Calculated properties

r2SCAN+rVV10 gives a loss peak (mostly the C-O stretch of CO bonded to Ru) in the infrared difference spectrum (after less before, reacting groups only, field normal to the surface, 20 cm-1 line width) of the step O-Ru(C5H5)(CO)2* + H2O → O-Ru(OH)(CO)2* + CpH (earlier: RuCpEt(CO)2 binds at O-H and loses Et as C2H6) on (101) surface of α-cristobalite SiO2 with 4.9 Q³ silanols/nm² (computational cell 1.6 nm² in area) (remark: such values missed their lab check in r2SCAN+rVV10; the product may have lower forms) a harmonic wavenumber of 2035 cm-1.